At the PBEsol level, RbSrSbCl6 (#149) shows a mean electron effective mass of 1.21 m_e.
According to HSE06, Lu2CN2O2 (#194) has a calculated band gap of 5.16 eV.
According to rVV10, MnGe2I6 (C2/m) has a volume of 35.7 Å³/atom.
At the r2SCAN+rVV10 level, δ-Al3Ni2 (#164) (uniaxial strain ∥ [11-20]: -3%) shows a density of states within about 0.2 eV of the Fermi level of 0.239 states/eV per atom.
According to r2SCAN, HfTiZnIn (#99) has a lattice constant a of 2.983 Å, a lattice constant c of 8.233 Å, a density of 9.214 g/cm³ and a mean distance to the nearest neighbour of 2.841 Å.
At the r2SCAN level, calcium monoaluminate (#11) (+2.4% uniaxial deformation along [100], cell otherwise fixed) shows a static dielectric constant of 10.5.
At the MS-B86bl level, Na2YSbTe4 (#10) shows a volume of 32.5 Å³/atom.
At the r2SCAN level, indium orthoarsenate (#63) shows a hole mass (harmonic mean over directions) of 1.690 m_e.
At the HSE06 level, KSrHf2O6 (#123) (remark: without LO-TO splitting) shows a highest zone-center phonon frequency of 777 cm-1.
At the r2SCAN level, RhAl3S6 (#148) (uniaxial strain ∥ [0001]: -0.8%) shows a lowest optical phonon at the zone centre (negative if imaginary) of 155.4 cm⁻¹, a mean electronic relative permittivity of 9.597 and a long-wavelength refractive index (mean over directions) of 3.098.
At the r2SCAN level, In3Ga2As5 (Imm2) shows a calculated smallest direct gap of 0.266 eV.
At the TM level, LaHgHfAs3 (#11) shows a density of states within about 0.4 eV of the Fermi level of 0.259 states/eV per atom.